First-principles data

1. a-InGaZnO4 (cooling rate 3 K/ps), Ga atom (bonded to 5 O at 1.84 to 2.18 Å), undefected host, quenched structure no. 3: r²SCAN with semicore states (remark: such values missed their lab check; a learned potential made the glass) C_Q(⁷¹Ga) 12.6 MHz